Simulation summary

## cassiterite (tin(IV) oxide), Sb–vacancy defect pair (Sb_{Sn}–V_{Sn}), in its lowest form at each charge
r2SCAN meta-GGA results
remark: the supercell may bias an open shell's anisotropy; not checked against measurements
lowest eigenvalue of the elastic dipole tensor in charge state -2, with the Fermi level at the VBM (positive for lattice expansion): 0.9 eV
middle eigenvalue of the elastic dipole tensor, charge state -2, EF at the valence band maximum (positive for lattice expansion): 4.3 eV
maximum eigenvalue of the elastic dipole tensor Pij for q = -2 and EF = E_VBM (positive = expansive): 8.6 eV

## hexagonal gallium mononitride, Sn–vacancy defect pair (Sn_{Ga}–V_{N}), in its lowest form at each charge
DD-r2SCAN results
remark: not checked against measurements
lowest eigenvalue of the elastic dipole tensor in charge state +2, with the Fermi level at the VBM (positive for lattice expansion): 5.3 eV
middle eigenvalue of the elastic dipole tensor, charge state +2, EF at the valence band maximum (positive for lattice expansion): 9.1 eV
maximum eigenvalue of the elastic dipole tensor Pij for q = +2 and EF = E_VBM (positive = expansive): 11.9 eV

## zinc-blende indium monophosphide, P–S defect pair (P_{In}–S_{P}), in its lowest form at each charge
r2SCAN meta-GGA results
lowest eigenvalue of the elastic dipole tensor in charge state +1, with the Fermi level at the VBM (positive for lattice expansion): -8.1 eV
middle eigenvalue of the elastic dipole tensor, charge state +1, EF at the valence band maximum (positive for lattice expansion): -8.1 eV
maximum eigenvalue of the elastic dipole tensor Pij for q = +1 and EF = E_VBM (positive = expansive): 9.0 eV

## hexagonal lanthanum sesquioxide, Sr–Zr defect pair (Sr_{La}–Zr_{La}), in its lowest form at each charge
DD-r2SCAN results
remark: not checked against measurements
lowest principal value of the force dipole tensor at defect charge q = 0 (positive when it dilates the crystal): -9.4 eV
P2 (q = 0), elastic dipole tensor eigenvalue with P1 ≤ P2 ≤ P3 (positive for expansion): -5.2 eV
maximum eigenvalue of the elastic dipole tensor Pij for q = 0 (positive = expansive): -3.0 eV

## Si2N2O (Cmc21), interstitial C, in the lowest form on its migration path
HSE06 hybrid DFT results
remark: a rival form or path lies close; not checked against measurements
lowest eigenvalue of the elastic dipole tensor in charge state -2, with the Fermi level at the VBM (positive for lattice expansion): 4.4 eV
middle eigenvalue of the elastic dipole tensor, charge state -2, EF at the valence band maximum (positive for lattice expansion): 11.7 eV
maximum eigenvalue of the elastic dipole tensor Pij for q = -2 and EF = E_VBM (positive = expansive): 16.9 eV

## rhombohedral lanthanum aluminium oxide (#167), Sb atom occupying an Al lattice site, in its lowest form at each charge
r2SCAN meta-GGA results
remark: rough, as the host's stress is far from linear; not checked against measurements
lowest eigenvalue of the elastic dipole tensor in charge state +2, with the Fermi level at the VBM (positive for lattice expansion): 14.1 eV
middle eigenvalue of the elastic dipole tensor, charge state +2, EF at the valence band maximum (positive for lattice expansion): 15.2 eV
maximum eigenvalue of the elastic dipole tensor Pij for q = +2 and EF = E_VBM (positive = expansive): 15.2 eV

## diamond cubic elemental silicon, Au–vacancy defect pair (Au_{Si}–V_{Si}), in its lowest form at each charge
DD-r2SCAN results
lowest eigenvalue of the elastic dipole tensor in charge state -1, with the Fermi level at the VBM (positive for lattice expansion): -32.0 eV
middle eigenvalue of the elastic dipole tensor, charge state -1, EF at the valence band maximum (positive for lattice expansion): -13.7 eV
maximum eigenvalue of the elastic dipole tensor Pij for q = -1 and EF = E_VBM (positive = expansive): -13.7 eV

## B1 magnesium monoxide, Be–vacancy defect pair (Be_{Mg}–V_{Mg}), in the lowest form on its migration path
r2SCAN meta-GGA results
remark: a rival form or path lies close; not checked against measurements
lowest eigenvalue of the elastic dipole tensor in charge state -2, with the Fermi level at the VBM (positive for lattice expansion): -0.9 eV
middle eigenvalue of the elastic dipole tensor, charge state -2, EF at the valence band maximum (positive for lattice expansion): 0.5 eV
maximum eigenvalue of the elastic dipole tensor Pij for q = -2 and EF = E_VBM (positive = expansive): 5.7 eV